a-SiO₂, one CO2 molecule, at one cell's lowest site, centred 3.09 Å from the nearest atom of the undisturbed glass, closest contact C to O 3.06 Å, at rest by r2SCAN+rVV10 (remark: a learned potential made the glass) => net Bader charge on the molecule -0.02 e, max. bond length (molecule) 1.170 Å, maximum host-atom displacement 0.08 Å, energy cost of deforming the glass 0.01 eV